Q: What does r²SCAN+rVV10 give for BiYbK (P4/nmm, no. 129)?
A: The effective mass of electrons in the (001) plane is 0.61 m₀ and the electron mass parallel to the c-axis is 0.59 m₀.

Task: estimate the DFT-r2SCAN result for LiGdCr2O8 (I-4m2).
Answer: saturation magnetization 0.52 T

Task: estimate the DFT-r2SCAN result for SrMg4Pt (Pmma).
Answer: C_abs/V of a small sphere in water (400–700 nm) 28 μm²/μm³ and C_abs/V of a small sphere in water (700–1350 nm) 4.4 μm²/μm³

Q: What does DFT-r2SCAN give for Rh6Ni5V (Immm, no. 71)?
A: The calculated band gap is 0.0 eV.

Task: estimate the DFT-r2SCAN result for PbFCl-type TbOCl.
Answer: mean Bader atomic volume of terbium 14.4 Å3, mean Bader atomic volume of oxygen 11.9 Å3 and mean Bader atomic volume of chlorine 24.6 Å3

Q: What does DFT-r2SCAN give for MnAu5Zn4 (P4/mmm)?
A: The magnetic moment at the Mn site is 4.20 Bohr magnetons.

Task: estimate the DFT-r2SCAN result for VPaCeO6 (P-31c, no. 163).
Answer: total DOS at the Fermi energy calculated with SOC 0.97 per eV per atom

Q: What does DFT-r2SCAN give for NbTi2C2 (C2/c, no. 15)?
A: The Im ε_inter at ħω = 0.5 eV is 39, the Im ε_inter at ħω = 0.75 eV is 27, the Im ε_inter at ħω = 1 eV is 23, the Im ε_inter at ħω = 1.25 eV is 20, the Im ε_inter at ħω = 1.5 eV is 20 and the Im ε_inter at ħω = 2 eV is 17.